Computed values

With DFT (PBE), we obtain for MnO in I-4m2 a theoretical density of 4.629 g cm⁻³, a mean nearest-neighbour (NN) spacing of 2.024 Å, a lattice parameter a of 3.386 Å, a unit cell dimension c of 4.440 Å and a mean distance d$_{avg}$ of the 4 nearest atoms from the Mn site of 2.024 Å. In the lab, MnO (manganosite, cubic, Fm-3m) shows a density of 5.364 g/cm³ (specific gravity).
With DFT (PBEsol), we obtain for Zn$_{3}$Au in P$\bar{6}$m2 a lowest ω$_{opt}$(Γ) (< 0 if imaginary) of 67.48 cm-1.